DFT results

| Crystal | Space group | Theory | Remark | Heat of formation [eV atom⁻¹] | lab value |
|---|---|---|---|---|---|
| Ti3N2P2 | P2_1/m, monoclinic | DFT (LDA) | - | -1.18 | - |
| cobalt nickel telluride (CoNiTe2) | R-3m, rhombohedral | DFT-PBE | doubtful: it includes the strain energy of another functional's geometry | 0.08 | - |
| LiAgSn2 | P-3m1 | DFT (LDA) | doubtful: it includes the strain energy of another functional's geometry | -0.11 | - |
| titanium niobium nitride (Ti2Nb3N5) | P-6m2, hexagonal | DFT-PBE | doubtful: it includes the strain energy of another functional's geometry | -1.47 | - |
| SnSi2O6 | C2, monoclinic | DFT-PBEsol | - | -2.33 | - |
| cubic Ba2BiTaO6 | Fm-3m, cubic | BLYP | - | -2.73 | - |
| SiO2 (silica) | I4_1/amd, tetragonal | DFT (LDA) | doubtful: it includes the strain energy of another functional's geometry | -2.98 | SiO2 (α quartz, P3121): formation enthalpy -911 kJ/mol (298.15 K) |
| In2SeS | P-3m1, trigonal | PBE+D4 | - | -0.56 | - |